DFT results

PBEsol+DMFT gives NiBaS3 (No. 194) a long-time d-shell moment in the paramagnet (maximum over sites) of 0.000 Bohr magnetons and a largest instantaneous d-shell magnetic moment of 1.040 Bohr magnetons.

PBEsol+DMFT predicts that In5Mg3Ni4 (No. 215) has a long-time d-shell moment in the paramagnet (maximum over sites) of 0.037 Bohr magnetons, a largest instantaneous d-shell magnetic moment of 0.913 Bohr magnetons and a QP mass enhancement of 1.134.